{"formula": "Pt5Ba", "sg": "P6/mmm, No. 191", "case": "under biaxial strain of +1.5% in the (0001) plane, other dimensions fixed", "xc": "r²SCAN", "average nearest-neighbour interatomic distance [Å]": 2.801, "minimum first-shell distance around Pt [Å]": 2.707, "longest center-to-vertex distance in the Pt coordination polyhedron [Å]": 2.834}